SrCuSi2 in P2_1/m was studied in DFT (r2SCAN), where its number of 3d electrons per copper atom in filled states equals 9.7, its occupied Cu 3d band center relative to the Fermi level equals -3.57 eV, its number of 3p electrons per silicon atom in filled states equals 3.3 and its occupied Si 3p band center relative to the Fermi level equals -3.01 eV. CrNi9Sn2 in P4/mmm was studied in DFT (r2SCAN), where its number of 3d electrons per chromium atom in filled states equals 5.1, its occupied Cr 3d band center relative to the Fermi level equals -2.47 eV, its number of 3d electrons per nickel atom in filled states equals 8.9, its occupied Ni 3d band center relative to the Fermi level equals -1.91 eV, its number of 5s electrons per tin atom in filled states equals 1.5 and its occupied Sn 5s band center relative to the Fermi level equals -8.69 eV. AgPuO4 in C2/m was studied in r2SCAN+U, where its number of 2p electrons per oxygen atom in filled states equals 4.5 and its occupied O 2p band center relative to the Fermi level equals -3.37 eV. Within DFT (r2SCAN), LaY3Pd12 in P4/mmm is found to have a number of 5d electrons per lanthanum atom in filled states of 2.2, an occupied La 5d band center relative to the Fermi level of -2.97 eV, a number of 4f electrons per lanthanum atom in filled states of 0.3, an occupied La 4f band center relative to the Fermi level of -2.44 eV, a number of 4d electrons per yttrium atom in filled states of 1.9 and an occupied Y 4d band center relative to the Fermi level of -2.78 eV. MnAmSe3 in Cmcm was studied in DFT (r2SCAN), where its number of 3d electrons per manganese atom in filled states equals 5.3, its occupied Mn 3d band center relative to the Fermi level equals -3.46 eV, its number of 6d electrons per americium atom in filled states equals 2.0, its number of 5f electrons per americium atom in filled states equals 6.5, its occupied Am 5f band center relative to the Fermi level equals -0.59 eV and its number of 4p electrons per selenium atom in filled states equals 4.5. RhPdPtSn in Pmmm was studied in DFT (r2SCAN), where its number of 4d electrons per rhodium atom in filled states equals 8.4, its occupied Rh 4d band center relative to the Fermi level equals -2.15 eV, its number of 4d electrons per palladium atom in filled states equals 9.2, its occupied Pd 4d band center relative to the Fermi level equals -3.09 eV, its number of 5d electrons per platinum atom in filled states equals 9.0 and its occupied Pt 5d band center relative to the Fermi level equals -3.24 eV. K2SnBi in Pbcm was studied in r2SCAN+rVV10, where its number of 6s electrons per bismuth atom in filled states equals 1.8, its occupied Bi 6s band center relative to the Fermi level equals -11.09 eV, its number of 6p electrons per bismuth atom in filled states equals 4.0 and its occupied Bi 6p band center relative to the Fermi level equals -2.25 eV. Within DFT (r2SCAN), BaRh2Cu in R-3m is found to have a number of 5p electrons per barium atom in filled states of 6.0, an occupied Ba 5p band center relative to the Fermi level of -13.35 eV, a number of 4d electrons per rhodium atom in filled states of 8.5, an occupied Rh 4d band center relative to the Fermi level of -2.19 eV, a number of 3d electrons per copper atom in filled states of 9.7 and an occupied Cu 3d band center relative to the Fermi level of -2.59 eV. Within DFT (r2SCAN), Sc4SiC2Bi in P-6m2 is found to have a number of 3d electrons per scandium atom in filled states of 1.7, a number of 3p electrons per silicon atom in filled states of 3.0, an occupied Si 3p band center relative to the Fermi level of -1.99 eV, a number of 2p electrons per carbon atom in filled states of 3.5, an occupied C 2p band center relative to the Fermi level of -2.13 eV and a number of 6s electrons per bismuth atom in filled states of 1.8. Within DFT (r2SCAN), Ba2AuGa3 in Fmmm is found to have a number of 5p electrons per barium atom in filled states of 6.0, an occupied Ba 5p band center relative to the Fermi level of -13.76 eV, a number of 5d electrons per gold atom in filled states of 9.7, an occupied Au 5d band center relative to the Fermi level of -4.60 eV, a number of 4s electrons per gallium atom in filled states of 1.3 and an occupied Ga 4s band center relative to the Fermi level of -6.15 eV. SmIrIn in P-62m was studied in DFT (r2SCAN), where its number of 5p electrons per indium atom in filled states equals 2.0 and its occupied In 5p band center relative to the Fermi level equals -2.85 eV. LaFe2B2 in I4/mmm was studied in DFT (r2SCAN), where its number of 5d electrons per lanthanum atom in filled states equals 2.0, its occupied La 5d band center relative to the Fermi level equals -2.85 eV, its number of 4f electrons per lanthanum atom in filled states equals 0.2, its occupied La 4f band center relative to the Fermi level equals -1.92 eV, its number of 3d electrons per iron atom in filled states equals 6.8 and its occupied Fe 3d band center relative to the Fermi level equals -2.54 eV.